Simulation summary

Compound  Case  Theory  Remark  Result
MoCl* dissociation to Mo* and Cl* on the Si-terminated Mo$_5$Si$_3$(110) surface  -  harmonic transition-state theory on rev-vdW-DF2  this method missed its lab check on barriers  log10 of the forward rate constant in s⁻¹ (200 °C) -3.2; log10 of the forward rate constant in s⁻¹ (300 °C) -0.5; log10 of the forward rate constant in s⁻¹ (400 °C) 1.4; log10 of the backward rate constant in s⁻¹ (300 °C, per site at unit coverages) 5.3
reaction Si$_2$H$_6$* → 2 SiH$_3$* on Si-terminated tetragonal WSi$_2$(112)  -  harmonic transition-state theory on rev-vdW-DF2  this method missed its lab check on barriers  log10 of the forward rate constant in s⁻¹ (200 °C) 6.4; log10 of the forward rate constant in s⁻¹ (300 °C) 7.4; log10 of the forward rate constant in s⁻¹ (400 °C) 8.1; log10 of the backward rate constant in s⁻¹ (300 °C, per site at unit coverages) -4.6; log10 of the reaction probability per collision from the gas (300 °C) -4.6
reaction CHCHCCCH$_2$CHC* + O* → CCHCH$_2$CCCHC* + OH* on the Ir(111) surface  -  harmonic transition-state theory on optB88-vdW//rev-vdW-DF2  the same calculation in rev-vdW-DF2 missed its lab check on barriers; a much lower path may exist  log10 of the forward rate constant in s⁻¹ (200 °C, per site at unit coverages) -4.2; log10 of the forward rate constant in s⁻¹ (300 °C, per site at unit coverages) -1.1; log10 of the forward rate constant in s⁻¹ (400 °C, per site at unit coverages) 1.1; log10 of the backward rate constant in s⁻¹ (300 °C, per site at unit coverages) 3.5
the reaction MoH2Cp2* → MoH2(cyclo[CCHCHCHCH])(Cp)* + H* on Mo(110) precovered with 11.4 H per nm²  1.75 nm² cell  harmonic transition-state theory on rev-vdW-DF2  this method missed its lab check on clean surfaces' barriers; an adsorbed state may be short-lived; the barrier may be far too high, as the path may not begin at the reactant's lowest pose; may be too fast, as any rise to the separated fragments isn't counted  log10 of the forward rate constant in s⁻¹ (200 °C) 4.1; log10 of the forward rate constant in s⁻¹ (300 °C) 5.7; log10 of the forward rate constant in s⁻¹ (400 °C) 6.8
loss of chlorine to the surface, cyclo[C(CH$_2$CH$_3$)(SiCl)CHCHCHCH]* → cyclo[C(CH$_2$CH$_3$)(Si)CHCHCHCH]* + Cl*, on Ni-terminated δ-Ni$_2$Si(100) (axes b < a < c)  -  harmonic transition-state theory on RPBE//rev-vdW-DF2  -  log10 of the forward rate constant in s⁻¹ (200 °C) 7.8; log10 of the forward rate constant in s⁻¹ (300 °C) 8.7; log10 of the forward rate constant in s⁻¹ (400 °C) 9.3; log10 of the backward rate constant in s⁻¹ (300 °C, per site at unit coverages) 4.8
Al(C$_2$H$_5$)(CH$_3$)* dissociation to Al(CH$_3$)* + C$_2$H$_5$* on Al$_3$Ta(110)-Al  -  harmonic transition-state theory on r2SCAN+rVV10//rev-vdW-DF2  the same calculation in rev-vdW-DF2 missed its lab check on barriers  log10 of the forward rate constant in s⁻¹ (200 °C) 10.5; log10 of the forward rate constant in s⁻¹ (300 °C) 11.2; log10 of the forward rate constant in s⁻¹ (400 °C) 11.6; log10 of the backward rate constant in s⁻¹ (300 °C, per site at unit coverages) 13.1
reaction OCHC(O)O* + O* → OC(O)CO* + OH* on the Cu(111) surface  -  harmonic transition-state theory on RPBE//rev-vdW-DF2  -  log10 of the forward rate constant in s⁻¹ (200 °C, per site at unit coverages) 5.2; log10 of the forward rate constant in s⁻¹ (300 °C, per site at unit coverages) 6.5; log10 of the forward rate constant in s⁻¹ (400 °C, per site at unit coverages) 7.5; log10 of the backward rate constant in s⁻¹ (300 °C, per site at unit coverages) 9.7
reaction SiN(C(CH3)(NCH3))(CH3)* → Me-amd* + Si* on Co/Si-terminated CoSi(100)  Me-amd: N,N'-dimethylacetamidinate  harmonic transition-state theory on r2SCAN+rVV10//rev-vdW-DF2  the same calculation in rev-vdW-DF2 missed its lab check on barriers; no saddle, as the path falls straight to the products; the slab's lower magnetic state isn't used  log10 of the forward rate constant in s⁻¹ (200 °C) 12.2; log10 of the forward rate constant in s⁻¹ (300 °C) 12.4; log10 of the forward rate constant in s⁻¹ (400 °C) 12.5; log10 of the backward rate constant in s⁻¹ (300 °C, per site at unit coverages) 6.5
CH$_3$OH* dissociation to CH$_2$OH* and H* on the PhEt-covered Ru(0001) surface (1.3 PhEt/nm²)  1.59 nm² cell, PhEt: ethylbenzene  harmonic transition-state theory on rev-vdW-DF2  this method missed its lab check on clean surfaces' barriers  log10 of the forward rate constant in s⁻¹ (200 °C) 5.6; log10 of the forward rate constant in s⁻¹ (300 °C) 6.7; log10 of the forward rate constant in s⁻¹ (400 °C) 7.5; log10 of the backward rate constant in s⁻¹ (300 °C, per site at unit coverages) 4.1
CH$_3$CH$_2$CH$_3$(ads) → CH$_3$CHCH$_3$(ads) + H(ads) on Al-terminated Al$_3$Ti(110)  -  harmonic transition-state theory on optB88-vdW//rev-vdW-DF2  the same calculation in rev-vdW-DF2 missed its lab check on barriers  log10 of the forward rate constant in s⁻¹ (200 °C) -3.4; log10 of the forward rate constant in s⁻¹ (300 °C) -0.7; log10 of the forward rate constant in s⁻¹ (400 °C) 1.2; log10 of the backward rate constant in s⁻¹ (300 °C, per site at unit coverages) 4.3; log10 of the reaction probability per collision from the gas (300 °C) -12.9
the reaction WH2Cp2* → WHCp2* + H* on W(110)  -  harmonic transition-state theory on rev-vdW-DF2  this method missed its lab check on barriers; the barrier may be far too high, as the path may not begin at the reactant's lowest pose; it probably has a faster way to split  log10 of the forward rate constant in s⁻¹ (200 °C) 8.9; log10 of the forward rate constant in s⁻¹ (300 °C) 9.7; log10 of the forward rate constant in s⁻¹ (400 °C) 10.3; log10 of the backward rate constant in s⁻¹ (300 °C, per site at unit coverages) 7.6; log10 of the reaction probability per collision from the gas (300 °C) 0.0
SiF$_3$I(ads) → SiF$_2$I(ads) + F(ads) on Si-terminated CoSi$_2$(111)  -  harmonic transition-state theory on r2SCAN+rVV10//rev-vdW-DF2  the same calculation in rev-vdW-DF2 missed its lab check on barriers; a lower path, on which other bonds change too, may exist  log10 of the forward rate constant in s⁻¹ (200 °C) 0.7; log10 of the forward rate constant in s⁻¹ (300 °C) 2.7; log10 of the forward rate constant in s⁻¹ (400 °C) 4.1; log10 of the backward rate constant in s⁻¹ (300 °C, per site at unit coverages) -2.9; log10 of the reaction probability per collision from the gas (300 °C) -10.7
SiIOH* dissociation to OH* + SiI* on Mo$_3$Si(110)-Si  -  harmonic transition-state theory on RPBE//rev-vdW-DF2  -  log10 of the forward rate constant in s⁻¹ (200 °C) 7.7; log10 of the forward rate constant in s⁻¹ (300 °C) 8.5; log10 of the forward rate constant in s⁻¹ (400 °C) 9.0; log10 of the backward rate constant in s⁻¹ (300 °C, per site at unit coverages) 9.1
the reaction CHCHCHCHCHCHO* → CHCHCHCHCHCO* + H* on Rh(111)  -  harmonic transition-state theory on RPBE//rev-vdW-DF2  -  log10 of the forward rate constant in s⁻¹ (200 °C) 10.2; log10 of the forward rate constant in s⁻¹ (300 °C) 10.8; log10 of the forward rate constant in s⁻¹ (400 °C) 11.2; log10 of the backward rate constant in s⁻¹ (300 °C, per site at unit coverages) 6.5
surface reaction Al(N(CH3)2)Cl2(ads) → AlCl2(ads) + N(CH3)2(ads) on Al-terminated γ-TiAl(110)  -  harmonic transition-state theory on RPBE//rev-vdW-DF2  -  log10 of the forward rate constant in s⁻¹ (200 °C) 4.4; log10 of the forward rate constant in s⁻¹ (300 °C) 6.0; log10 of the forward rate constant in s⁻¹ (400 °C) 7.1; log10 of the backward rate constant in s⁻¹ (300 °C, per site at unit coverages) 8.1; log10 of the reaction probability per collision from the gas (300 °C) -1.2
decomposition of surface-bound CH$_3$ to surface-bound CH$_2$ and hydrogen adatom on Pt(111)  -  harmonic transition-state theory on r2SCAN+rVV10//rev-vdW-DF2  the same calculation in rev-vdW-DF2 missed its lab check on barriers  log10 of the forward rate constant in s⁻¹ (200 °C) 6.4; log10 of the forward rate constant in s⁻¹ (300 °C) 7.3; log10 of the forward rate constant in s⁻¹ (400 °C) 8.0; log10 of the backward rate constant in s⁻¹ (300 °C, per site at unit coverages) 7.0